* Ru2CoNiAl4 (I4/mmm): SevenNet-l3i5 (machine-learned potential) elastic constant C44 55.97 GPa, ν (Hill average) 0.353, polycrystalline longitudinal sound velocity 6.288 km/s, polycrystalline transverse sound velocity 2.999 km/s, Debye characteristic temperature from elastic data 428.5 K
* Ir5Rh2Co7 (P3m1): MACE-MPA-0 (machine-learned potential) elastic constant C44 97.37 GPa, ν (Hill average) 0.296
* Ag2ZnSnS4 (silver zinc tin sulfide) (I-42m): DFT-r2SCAN elastic constant C44 22.81 GPa, ν (Hill average) 0.368, polycrystalline longitudinal sound velocity 4.237 km/s, polycrystalline transverse sound velocity 1.938 km/s, Debye characteristic temperature from elastic data 228.9 K
* CsKS (P4/nmm): PET-MAD-S 1.6+D3(BJ) (machine-learned potential) elastic constant C44 7.49 GPa, ν (Hill average) 0.300, polycrystalline longitudinal sound velocity 3.043 km/s, polycrystalline transverse sound velocity 1.627 km/s, Debye characteristic temperature from elastic data 165.4 K
* IrCo8Ni3 (P3m1): PET-OMat-S (machine-learned potential) elastic constant C44 80.42 GPa, ν (Hill average) 0.255
* ScTiCo2 (P4/mmm): PET-OMat-S (machine-learned potential) elastic constant C44 56.58 GPa, ν (Hill average) 0.326, polycrystalline longitudinal sound velocity 5.675 km/s, polycrystalline transverse sound velocity 2.884 km/s, Debye characteristic temperature from elastic data 397.0 K
* Mo3MnAl2C2 (P3m1): PET-OMat-S (machine-learned potential) elastic constant C44 111.8 GPa, ν (Hill average) 0.271, polycrystalline longitudinal sound velocity 6.617 km/s, polycrystalline transverse sound velocity 3.708 km/s, Debye characteristic temperature from elastic data 525.2 K
* Ru2BiO6 (P-31m): MACE-MPA-0 (machine-learned potential) elastic constant C44 39.60 GPa, ν (Hill average) 0.331, polycrystalline longitudinal sound velocity 4.439 km/s, polycrystalline transverse sound velocity 2.230 km/s, Debye characteristic temperature from elastic data 315.2 K